Calculated properties

At the r²SCAN+rVV10 level, a freestanding (100)-oriented antipolar Pbca Hf₀.₅Zr₀.₅O₂ thin film with a thickness of 6 cation layers (indexed on a 10.0 × 5.2 × 5.1 Å cell, Hf and Zr in alternate planes, with 1 × (3 O replaced by 2 N) on each face per 27 Å² cell) (remark: not checked against measurements; the bare film is only metastable) shows an oxygen-to-nitrogen exchange reaction energy of the bare film with NH₃, evolving H₂O, per 3 O replaced by 2 N (negative when favoured) of 5.169 eV and an ionisation potential shift relative to the clean slab (measured from the bulk valence band maximum, averaged over the two faces) of -1.01 eV. At the one-shot HSE06 on r²SCAN+rVV10 orbitals and geometries level, a free-standing (001) film of 2 cation layers cut from polar orthorhombic (Pca21) ZrO2 (polar axis c, with 2 H2O taken up on each face per 27 Å² cell) (remark: the same calculation in r2SCAN+rVV10 missed its lab check; includes the effect of the field from its faces' net charge; it may have no barrier to the lower form; rough, as the bare film leaves this phase; only metastable) shows a total-energy change on adsorption per H₂O added to the pristine slab (negative if stabilizing) of -0.947 eV. At the one-shot HSE06 on r²SCAN+rVV10 orbitals and geometries level, a vacuum-separated HfO₂ (101) slab containing 8 cation planes and constructed from the non-centrosymmetric orthorhombic structure (space group Pca2_1) (polar axis c, with 1 × (F⁻ added on the positive face and H⁺ added on the negative face) per 36 Å² cell) (remark: not checked against measurements; the bare film is only metastable) shows a total-energy change per pair of compensating surface charges, relative to the bare film, with HF consumed (negative if favored) of -3.561 eV.